Simulation summary

## C interstitial near the Al2O3/4H-SiC(0001) interface, 5.4 Å into the 4H-SiC from interface 2 (4H-SiC C face (000-1) against Al2O3), q=+2 bonding 1 C + 2 Si, q=-2 bonding 4 Si
HSE06 hybrid DFT results
remark: one site in one model; the defect moves or rebonds away from this site; its depth differs with its charge
net spin magnetic moment in charge state -2: 0.00 Bohr magnetons
nearest-neighbor distance of the C atom, to Si, charge state -2: 1.812 angstrom
IAO charge of the C atom, charge state -2: -1.07 e

## gaseous Pd(O2CH)2, name: bis(formato)palladium
G0W0@ωB97X-D3(BJ)//ωB97X-D3(BJ) results
remark: not checked against measurements
ionisation energy of occupied level 19, counted from the highest, degenerate levels grouped: 34.2 eV

## GaN(0001), with OH on three in four of the top Ga atoms and H2O on the rest, surface O atom (bonded to H and Ga; accepting an H bond from O, donating an H bond to Cl; 0.1 Å below the adsorbate-free surface's top heavy atom) beside the adsorbed product of the step O-H* + Si2Cl6 → O-Si(SiCl3)Cl2* + HCl (SiCl3 = trichlorosilyl), coverage 0.95 per nm²
HSE06 ΔSCF on r2SCAN+rVV10 geometries results
remark: its lab check passed, but had no case like this; the slab has an unscreened polarization field; the surface is metastable, as it has a lower form; the slab's own field lowers the top's lines by roughly 0.2 eV against the substrate's; the product may have lower forms
BE(O 1s) relative to E_vac of the surface prior to adsorption (single-line experimental calibration): 536.23 eV

## β-Si3N4(0001) with 6.0 NH2/nm² and 6.0 NH/nm², band of the symmetric N-H stretch of weakly hydrogen-bonded NH2 bonded to Si (one mode per cell) at the reacting site before the step N-H* + SiCl4 → N-SiCl3* + HCl, 1.5 nm² supercell
rev-vdW-DF2 results
remark: not checked against measurements
out-of-plane IR intensity per cell: 0.1 km/mol

## tantalum carbide (No. 225), freestanding 0.39 nm thick membrane with (111) surface orientation, made, 3-atomic-layer slab with two Ta-terminated surfaces
RPBE on rescaled r2SCAN geometries results
remark: this method missed its lab check on elements' work functions
work function: 4.64 eV

## dissociation of adsorbed (CH3)2NNH2 into adsorbed CH3N(CH3)NH and H on Pt(111)
harmonic transition-state theory on optB88-vdW//rev-vdW-DF2 results
remark: the same calculation in rev-vdW-DF2 missed its lab check on barriers
200 °C forward rate constant, log10(k/s⁻¹): 3.6
300 °C forward rate constant, log10(k/s⁻¹): 5.1
400 °C forward rate constant, log10(k/s⁻¹): 6.1
log10(k_rev/s⁻¹) at 300 °C, per site at unit coverages: 6.0
log10 of the reactive uptake coefficient per gas-surface collision at T = 300 °C: 0.0

## hydroxylated α-Al2O3(0001), with 15.3 bridging OH per nm², C atom (in a molecule with no bond to the surface; bonded to O and 2 C; one of 6 alike) of intact adsorbed Ir(acac)3, coverage 0.73 per nm²
r2SCAN ΔSCF on r2SCAN+rVV10 geometries results
remark: its lab check passed, but had no case like this
BE(C 1s) relative to E_vac of the surface prior to adsorption (single-line experimental calibration): 291.06 eV

## substitutional fluorine impurity (F_O) in an amorphous oxide of In and Ga in the atomic ratio 1:2, O site, d(Ga–O) = 1.87, 1.88, 2.04 Å in the defect-free cell
HSE06 (relaxed in HSE06) results
remark: a learned potential made the glass; not checked against measurements; one site in one model; includes a lasting rearrangement of the glass
Fermi level, counted upwards from the conduction band minimum, at which the ion takes two electrons and parts into a neutral O vacancy and a distant ion (charge +1): 0.64 eV

## (101) surface of α-cristobalite SiO2 with a single-silanol density of 4.9 nm⁻², C atom (in a molecule with no bond to the surface; bonded to 3 H and N; one of 6 alike) of intact adsorbed B(NMe2)3, 0.61 nm⁻² coverage
PBEsol ΔSCF on r2SCAN+rVV10 geometries results
remark: its lab check passed, but had no case like this
BE(C 1s) relative to E_vac of the surface prior to adsorption (single-line experimental calibration): 291.21 eV

## bare GaAs (110) substrate, Ti atom (bonded to 4 N, and to As of the surface) of intact adsorbed Ti(NMe2)4, 0.74 nm⁻² coverage
HSE06 ΔSCF on r2SCAN+rVV10 geometries results
remark: not checked against measurements; less sure, as electrons probably drifted into a level that the hole pulls down; less sure for a transition metal in a compound
core-level Ti 2p3/2 binding-energy shift (relative to Ti bonded to 4 N in gaseous Ti(NMe2)4): 0.59 eV

## SiCl4 on Si-precovered (13.7 nm⁻²), Si-terminated NbSi2(10-12), 1.53 nm² surface supercell
rev-vdW-DF2 results
remark: the layer has a lower arrangement that the search missed
net adsorbate charge (Bader partitioning of the electron density): -0.05 e
change in work function due to adsorption: -0.09 eV
highest harmonic wavenumber of the adsorbate: 592 1/cm

## otherwise unpassivated Ge(001)-(2×1), reaction Si2H5* → SiH2* + SiH3* (decomposition of an adsorbed fragment; the group's SiH3 moves to a surface Ge atom that is bonded to its site, and its Si atom bonds to a surface Ge atom that is bonded to its site) at neighbouring atoms of two dimers in one row (Ge-Si2H5 and Ge-H), surface cell area 2.56 nm²
r2SCAN+rVV10 results
remark: this method missed its lab check on barriers; a state with two lone dangling bonds may have a lower, spin-polarized form
Ea: 0.51 eV
activation energy of the reverse reaction: 0.50 eV